Computed values

HSE06 hybrid DFT run on CaHfS3 (Pnma), (100) surface, 13.9 Å film finished: surface energy σ = 0.65 J/m²
r2SCAN meta-GGA run on Mg₂KCsSb₂ (P4mm, #99) finished: cell parameter a = 4.880 Å, unit cell dimension c = 8.853 Å
HISS run on RuBaP (P4/nmm, #129) finished: average DOS within approximately ±0.4 eV of the Fermi level = 0.417 states/eV per atom
r2SCAN meta-GGA run on BiMoO₄ (Pnc2, #30) finished: V/N = 13.2 Å³/atom
DFT (PBEsol) run on TiVLiSe₄(010) slab (Cm, #8), 8.7 Å slab finished: average DOS within approximately ±0.2 eV of the Fermi level = 0.433 states/eV per atom, spin polarization around the Fermi energy = 36.20 %, largest local magnetic moment (spin contribution) = 1.619 μ_B
DFT (PBEsol) run on IrNb (Pmma, #51) finished: cell parameter a = 13.65 Å, lattice constant b = 2.840 Å, unit cell dimension c = 4.819 Å, volumetric mass density = 15.20 g/cm3, average distance from each atom to its closest neighbor = 2.755 Å, smallest interatomic separation = 2.747 Å; vs expt.: IrNb (L1_0, P4/mmm): density 15.2 g/cm³
OFR2 run on Co₈CN₃ (C2/m, #12) (remark: doubtful: it includes the strain energy of another functional's geometry) finished: heat of formation = -0.03 eV/atom
HSE06 hybrid DFT run on Sn₂SSe₂Te(110) slab (Imm2, #44), 10.9 Å slab finished: calculated VBM–CBM gap = 0.00 eV
rev-vdW-DF2 run on Sc₂Se, (100) surface slab, thickness ≈ 7 Å, Ag substituted for the outermost Sc finished: work function φ = 4.29 eV
r²SCAN0 run on AlInPAs (P222₁, #17) finished: calculated VBM–CBM gap = 2.80 eV
r2SCAN meta-GGA run on AlPt₅ (P-62m, #189), neutral hydrogen in an interstitial position, supercell of 36 atoms finished: average DOS within approximately ±0.4 eV of the Fermi level = 0.844 states/eV per atom
DFT (PBEsol) run on WHfC (P31m, #157) finished: heat of formation = -0.46 eV/atom
MACE-MPA-0 (machine-learned potential) run on AlB3N4 (P-43m), neutral B vacancy, 32-atom cell, from the pure elements finished: E_form = 3.78 eV
r2SCAN meta-GGA run on Ce₂N₂Se(10-11) slab (P-3m1, #164), 6.1 Å slab finished: surface energy σ = 1.27 J/m²
r²SCAN+rVV10 run on Cu₅Au₄Ni(101) slab (P4/mmm, #123), 11.0 Å slab finished: surface energy σ = 1.81 J/m²
r2SCAN meta-GGA run on CsCuZnSe2 (Cmme), neutral Zn vacancy, 30-atom cell finished: average outward movement of the atoms coordinating the defect site = 0.145 Å, largest displacement of a host atom = 1.075 Å